{"formula": "Sr2Ca2Mg", "sg": "I4/mmm", "case": "(110) surface, 14.7 Å film", "xc": "HSE06", "remark": "doubtful: it includes the strain energy of another functional's geometry", "γ_surf [J/m²]": 0.42}
{"formula": "InRuSc(10-10) surface", "sg": "P-62m", "case": "10.9 Å film", "xc": "r2SCAN", "γ_surf [J/m²]": 1.47}
{"formula": "Co3Cr(0001) surface", "sg": "P63/mmc", "case": "3.9 Å film", "xc": "MEAM (force field)", "γ_surf [J/m²]": 1.84}
{"formula": "BaN2Zr(100) surface", "sg": "P4/nmm", "case": "10.3 Å film", "xc": "r2SCAN", "γ_surf [J/m²]": 1.12}
{"formula": "CaFSe2Y(100) surface", "sg": "P4/nmm", "case": "5.9 Å film", "xc": "r2SCAN", "remark": "doubtful: the cell's symmetry or starting geometry may have kept it from a lower structure", "γ_surf [J/m²]": 0.92}
{"formula": "O3PtSr(110) surface", "sg": "Cmcm", "case": "12.2 Å film", "xc": "PBEsol", "γ_surf [J/m²]": 1.50}
{"formula": "Cu5PdZn6(010) surface", "sg": "Cmmm", "case": "5.7 Å film", "xc": "r2SCAN", "γ_surf [J/m²]": 1.46}
{"formula": "Mg2Pd4Sn3", "sg": "C2/m", "case": "(001) surface, 9.1 Å film", "xc": "HSE06", "remark": "doubtful: it includes the strain energy of another functional's geometry", "γ_surf [J/m²]": 0.94}
{"formula": "AsIn2N(110) surface", "sg": "Pmc21", "case": "13.5 Å film", "xc": "BEEF-vdW", "remark": "doubtful: it includes the strain energy of another functional's geometry", "γ_surf [J/m²]": 0.47}
{"formula": "AuLaSn(110) surface", "sg": "F-43m", "case": "4.9 Å film", "xc": "r2SCAN+D3(BJ)", "γ_surf [J/m²]": 1.20}
{"formula": "Mo4Zr(100) surface", "sg": "I4/m", "case": "7.2 Å film", "xc": "r2SCAN+rVV10", "γ_surf [J/m²]": 2.95}
{"formula": "Lu2MoO6(101) surface", "sg": "I-42m", "case": "3.9 Å film", "xc": "r2SCAN", "γ_surf [J/m²]": 0.67}
{"formula": "SbSc2Te(11-20) surface", "sg": "R3m", "case": "8.1 Å film", "xc": "MS0", "remark": "doubtful: it includes the strain energy of another functional's geometry", "γ_surf [J/m²]": 0.82}
{"formula": "wolframite NiO4W(010) surface", "case": "11.2 Å film", "xc": "r2SCAN+rVV10", "remark": "not the ground state; doubtful: it includes the strain energy of another functional's geometry", "γ_surf [J/m²]": 1.35}
{"formula": "Co4Fe3Ge2(0001) surface", "sg": "P-3m1", "case": "22.1 Å film", "xc": "PBEsol", "γ_surf [J/m²]": 2.54}
{"formula": "Al12Co(001) surface", "sg": "Im-3", "case": "7.4 Å film", "xc": "HSE06", "remark": "doubtful: it includes the strain energy of another functional's geometry", "γ_surf [J/m²]": 1.03}
{"formula": "Al3Cu2Ni(110) surface", "sg": "P4/mmm", "case": "10.4 Å film", "xc": "r2SCAN", "γ_surf [J/m²]": 1.27}
{"formula": "K2MgSnTe4(100) surface", "sg": "I-42m", "case": "8.6 Å film", "xc": "HSE06", "γ_surf [J/m²]": 0.15}
{"formula": "zinc-blende CdSe(110) surface", "sg": "F-43m", "case": "10.8 Å film", "xc": "LDA", "remark": "doubtful: it includes the strain energy of another functional's geometry", "γ_surf [J/m²]": 0.42}
{"formula": "Hf5Pd3(110) surface", "sg": "P4/mmm", "case": "4.6 Å film", "xc": "HSE06", "remark": "doubtful: it includes the strain energy of another functional's geometry", "γ_surf [J/m²]": 1.80}
{"formula": "AlCuPtZr(110) surface", "sg": "F-43m", "case": "4.5 Å film", "xc": "PET-OMAD-S (machine-learned potential)", "γ_surf [J/m²]": 1.55}
{"formula": "Sn3SrTi(11-20) surface", "sg": "P63/mmc", "case": "13.8 Å film", "xc": "HSE06", "remark": "doubtful: it includes the strain energy of another functional's geometry", "γ_surf [J/m²]": 1.02}
{"formula": "Ge2Ti2V(101) surface", "sg": "P4/mbm", "case": "6.2 Å film", "xc": "PBEsol", "γ_surf [J/m²]": 2.31}
{"formula": "Mo5Ta4(110) surface", "sg": "I4/mmm", "case": "20.3 Å film", "xc": "rev-vdW-DF2", "remark": "doubtful: it includes the strain energy of another functional's geometry", "γ_surf [J/m²]": 2.98}